CH2C(C)CH2O* → CH2C(C)CHO* + H* on Ru(10-15)
functional: RPBE//rev-vdW-DF2
remark: not checked against measurements
reaction energy E_rxn, non-interacting separate adsorbates: -0.23 eV

SiO2 with an amorphous structure, reaction Si-O + NH3 → Si-NH2 + H-O of one molecule with one Si-O bond, for one 1.63 Å Si–O bond chosen for its low-energy transition state, attacked Si coordinated by 4 O, leaving O by 2 Si, Si–O–Si angle 143°
functional: r²SCAN+rVV10
remark: this method missed its lab check on reaction energies; a learned potential made the glass
ΔE_r with respect to the isolated gas molecule and the empty glass host (exothermic if < 0): -0.37 eV

SiH(CH3)2* dissociation into SiHCH3* and CH3* on Mo(110)
functional: RPBE//rev-vdW-DF2
remark: not checked against measurements
reaction energy E_rxn, non-interacting separate adsorbates: -0.55 eV

reaction Rh(acac)(cod)* → Rh(cyclo[CCH2CH2CHCHCH2CH2CH])(acac)* + H* on Rh(211), acac: acetylacetonate, cod: 1,5-cyclooctadiene
functional: r²SCAN+rVV10//rev-vdW-DF2
remark: this method puts whole depositions too far uphill; the slab's lower magnetic state isn't used
reaction energy E_rxn, non-interacting separate adsorbates: -1.08 eV